We ran BEEF-vdW on rescaled rev-vdW-DF2 geometries on one Zn atom filling a single Cu vacancy 1.0 Å beneath the Al-terminated (001) facet of CuAl2 (θ) (remark: the same calculation in rev-vdW-DF2 missed its lab check on pure metals) and found that its substitution energy (Zn taken from solid Zn, Cu returned to solid Cu) is 0.50 eV and its segregation energy (from the like site 3.5 Å deep, negative if this site is favored) is -0.16 eV.

When (cyclopentadienyl)tris(dimethylamido)hafnium adsorbed on a full inhibitor layer of butylamine (bound by BuNH2 + OH* → C4H10N* + H2O; 4.2 per nm²) on a-HfO2 slab with 6.7 surface OH per nm² (1.19 nm² periodic slab model) is calculated with transition-state theory on optB88-vdW//r2SCAN+rVV10 (remark: not checked against measurements; one patch of a glass that a learned potential made; with estimated vibrations), the Arrhenius activation energy of molecular desorption (250 °C) is 1.01 eV, the log10 of the rate constant of molecular desorption in s⁻¹ (150 °C) is 7.1, the log10 of the rate constant of molecular desorption in s⁻¹ (250 °C) is 9.4 and the log10 of the rate constant of molecular desorption in s⁻¹ (350 °C) is 10.9.

When ZnO (space group P63mc) doped with 1.2×10²¹ cm⁻³ F (2.78% of the O sublattice) (neutral dopants in a periodic supercell, undoped r2SCAN lattice parameters, without SOC) is calculated with TASK on r2SCAN geometries (remark: not checked against measurements), the shift of the valence band edge on doping (aligned at the host's cores) is -0.014 eV, the spectral weight kept by the valence band edge is 92 %, the share of the valence band edge on F is 0.1 %, the shift of the conduction band edge on doping (aligned at the host's cores) is -0.111 eV, the spectral weight kept by the conduction band edge is 99 % and the share of the conduction band edge on F is 0.6 %.

When the reaction acac* + O* → CH3C(O)CHC(CH2)O* + OH* on Rh(111) (acac: acetylacetonate) is calculated with RPBE//rev-vdW-DF2 (remark: not checked against measurements), the reaction energy (each species adsorbed separately) is 0.04 eV.

We ran r2SCAN on HSE06 geometries on Ti on Hf's site in HfZrO4 (Pc) (polar orthorhombic phase, Hf and Zr in alternate (001) planes, charge +2, spin 1, about C1 symmetry, nucleus: O with 2 Zr at 2.02 to 2.26 Å and 1 Hf at 2.12 Å, 2.68 Å from the atom with the most spin) (remark: a lower, rearranged state exists) and found that its quadrupole coupling eQVzz/h of ¹⁷O is 1.70 MHz and its net spin on the atom (in its Voronoi cell) is 0.073 electrons.

When RuO4 adsorbed on AlN(0001) with 3/4 ML NH2 and 1/4 ML NH3 on the top-layer Al atoms (A = 1.00 nm², P = 10 Pa) is calculated with transition-state theory on rev-vdW-DF2//r2SCAN+rVV10 (remark: not checked against measurements; the polar slab has an unscreened field), the log10 of the equilibrium fractional coverage by the intact molecule, ignoring reactions (250 °C) is -8.1.

When tetragonal ZrO2 in P42/nmc with Y at 6.25% and Ce at 3.12% of the cation sites and O vacancies at 1.56% of the O sites for charge neutrality (zero pressure, one Zr29Y2CeO63 SQS) is calculated with r2SCAN+rVV10 (remark: this method missed its lab check), the mean static permittivity (at fixed strain) is 39.2, the lowest principal static permittivity (at fixed strain) is 22.3, the middle principal static permittivity (at fixed strain) is 44.4 and the highest principal static permittivity (at fixed strain) is 51.0.

We ran transition-state theory on PBEsol with r2SCAN+rVV10's prefactor on a single Mo adatom on Ru(0001) with Pt in a quarter of its top layer (remark: not checked against measurements; the added element's arrangement is assumed) and found that its rate per path of hopping in the easiest direction (25 °C) is 9.5e-08 s⁻¹, its rate per path of hopping in the easiest direction (100 °C) is 0.00075 s⁻¹, its rate per path of hopping in the easiest direction (250 °C) is 21 s⁻¹ and its rate per path of hopping in the easiest direction (400 °C) is 6000 s⁻¹.

When Mo-site Al at the commensurate tetragonal MoSi2(110)/TiN(111) heterointerface, Ti-terminated on the TiN side (Γ = 1/0.71 atoms/nm², 4:9 interface supercell, twisted by 0.1°, TiN lattice strained 0.9% and 0.6%) is calculated with r²SCAN (remark: not checked against measurements; an idealized interface, with no sites tried inside the TiN; the conductor would break within itself first), the free-surface segregation energy from a substitutional site in bulk MoSi2 (negative if bound) (solute on the TiN fracture surface) is -2.45 eV.

When F(i) in beta-molybdenum disilicide (P6_222) is calculated with HSE, the distance from the F atom to its nearest neighbour, Si (charge +1) is 1.75 Å and the distance from the F atom to its nearest neighbour, Si (charge -1) is 1.68 Å.

We ran r2SCAN+rVV10 on a C atom (in CH3; bonded to 3 H, and to Al of the surface) of reacted InMe3 (split into C2H6In (on Al) and CH3 (on Al)) on clean Al(111) (surface coverage 0.91 nm⁻²) (remark: other products may be lower) and found that its bond length C-H is 1.09 Å, its bond length C-Al (to the surface) is 2.01 Å and its height above the adsorbate-free surface's top heavy atom is 2.6 Å.

When Cu_Ir in IrAl(110) (Al/Ir-terminated, site depth 4.4 Å) is calculated with r2SCAN+rVV10 on rescaled rev-vdW-DF2 geometries (remark: the same calculation in rev-vdW-DF2 missed its lab check on pure metals), the substitution energy (Cu taken from solid Cu, Ir returned to solid Ir) is 1.68 eV.

We ran B2GP-PLYP-D3(BJ)//ωB97X-D3(BJ) on gaseous NiO(OH) (name: hydroxooxonickel) (remark: not checked against measurements; a ground state's spin is unsure) and found that its adiabatic ionization energy is 10.24 eV.

We ran rev-vdW-DF2 on CH3C-covered Si-terminated TaSi2(10-12) (periodic surface cell of 1.53 square nanometres) and found that its work function (4.6 per nm²) is 4.18 eV, its mean Bader charge per adsorbate (4.6 per nm²) is -1.50 e, its work function (6.5 per nm²) is 3.86 eV, its mean Bader charge per adsorbate (6.5 per nm²) is -1.55 e, its work function (9.2 per nm²) is 3.73 eV and its mean Bader charge per adsorbate (9.2 per nm²) is -1.52 e.

We ran GGA-PBEsol on Sb(Co) in cobalt monosilicide (P2_13) (remark: not checked against measurements; may not be converged with the cell's size) and found that its formation energy relative to that of Sb's most stable site (extreme Co-rich limit, where a native defect costs no energy) is 5.65 eV, its formation energy relative to that of Sb's most stable site (extreme Si-rich limit, where a native defect costs no energy) is 1.58 eV and its formation energy relative to that of Sb's most stable site (chemical potentials midway between their two extremes) is 3.62 eV.

When Pd(i) in bixbyite indium sesquioxide (Ia-3) is calculated with HSE (remark: a lower state may be missing; less sure for a partly filled d or f shell; the host's gap may be too narrow; this method missed its lab check), the transition level above valence band (+1/0) is 2.53 eV and the transition level below conduction band (+1/0) is 0.08 eV.